Compound & Symmetry & Case & Theory & Remark & Result \\
\hline
Fe₄Rh₅Cu(101) surface & P4/mmm & 5.8 Å film & HISS & - & work function 3.90 eV \\
RbAlS₂ & C2 & Zn-on-Al substitution (site 1 of 2), 12.5% Zn & DFT (r2SCAN) & - & lattice constant a 12.44 Å; lattice constant b 7.186 Å; lattice constant c 5.838 Å; mean distance from the doped site to its 4 nearest neighbours 2.339 Å; change in volume per atom 0.078 % \\
MgCdZn2Te4 & R3m & neutral Te vacancy (next to 3 Mg and 1 Zn), 32-atom cell, from the pure elements & hybrid DFT (HSE06) & doubtful: it includes the strain energy of another functional's geometry & formation energy 3.74 eV \\
Ta5Pt & Cmmm & - & DFT (r2SCAN) & - & lattice constant a 3.348 Å; lattice constant b 13.55 Å; lattice constant c 4.605 Å; density 17.48 g/cm³; mean distance to the nearest neighbour 2.798 Å; shortest distance between two atoms 2.792 Å \\